Simulation summary

We ran r2SCAN with a full core hole on an O atom (neighbours Ga at 1.86 Å (which has 4 O), Ga at 1.88 Å (4 O), Ga at 1.88 Å (4 O)) in InGaZnO4 quenched into the amorphous state at 3 K ps⁻¹ (melt-quench model no. 3, without defects, 1 eV smearing, energy calibration from the experimental ZnO peak position) (remark: not checked against measurements; a learned potential made the glass) and found that its σ_peak (O K-edge absorption, 1st of 2 peaks) is 1.50 Mb and its O K-edge XAS peak cross-section (peak 2 of 2) is 1.20 Mb.

We ran CCSD(T)//ωB97X-D3(BJ) on the reaction TaCl2Br2(g) → TaCl2Br(g) + Br(g) (remark: not checked against measurements; a ground state's spin is unsure) and found that its bond dissociation energy D_0 is 3.74 eV.

When gaseous YF2⁺ (singlet, cation of: yttrium difluoride) is calculated with ωB97X-D3(BJ), the zero-point energy is 0.093 eV.

We ran r2SCAN-D4//ωB97X-D3(BJ) on gaseous NF2Br (name: bromodifluoroamine) (remark: this method's mean absolute error is over its lab check's limit) and found that its IE_v is 11.20 eV.

We ran r2SCAN+rVV10 on a surface O atom (bonded to Ga, and to Hf of the adsorbate; level with the adsorbate-free surface's top heavy atom) beside the adsorbed product of the step O-H* + HfCl4 → O-HfCl3* + HCl on GaAs(110) with coadsorbed OH and H, one on each first-layer Ga and As atom, respectively (adsorbate coverage of 0.74 per nm²) (remark: the surface is metastable, as it has a lower form; the product may have lower forms) and found that its bonded O–Ga distance is 1.82 Å and its oxygen–hafnium bond distance to the adsorbate is 1.89 Å.

When O vacancy near the amorphous Al2O3/amorphous InGaZn4O7 interface (z = 5.1 Å into a-Al2O3 (z = 0 at interface 2), bonding neighbors: 3 Al, EF = 0 at the a-InGaZn4O7 VBM, O2 molecules as chemical potential reference) is calculated with HISS (remark: one site in one model; a lower structure may be missing; not checked against measurements), the formation energy for a defect charge of +2 is -2.94 eV.

We ran r2SCAN+rVV10 on the reaction O-H* + Ru(EtCp)(dmpd) → O-Ru(EtCp)* + Hdmpd (Ru(EtCp)(dmpd) = (2,4-dimethylpentadienyl)(ethylcyclopentadienyl)ruthenium) on a-SiO2 with an OH site density of 4.1 sites/nm² (1.45 nm² supercell) (remark: not checked against measurements; one patch of a glass that a learned potential made; the slab has a lower form) and found that its reaction energy from the separated reactants to the adsorbed products is -1.03 eV, its reaction energy between isolated reactants and isolated products is 0.88 eV, its overall energy change from isolated reactants to isolated products (with annealing of the surface) is 0.78 eV and its desorption energy of the gaseous by-product is 1.91 eV.

We ran HSE06 + one-dimensional multiphonon theory on gold in an interstitial position in α-alumina (net magnetization 0 μB (q = +3), 1 μB (q = +2), metastable geometry for q = +2) (remark: the same atoms are lower as another defect; other routes probably dominate; the repulsion is overstated; such values missed their lab check badly, and real capture can be far faster) and found that its hole capture cross-section σp at 300 K via direct multiphonon emission, defect charge q = +2 before capture is 2.3e-24 cm², its hole capture cross-section σp at 450 K via direct multiphonon emission, defect charge q = +2 before capture is 2.3e-23 cm², its nonradiative hole capture coefficient at 300 K, direct multiphonon emission, for a centre initially in charge state +2 is 1.9e-17 cm³/s and its Ea of the hole-capture cross-section σp(T) around 300 K (initial charge state q = +2) is 0.15 eV.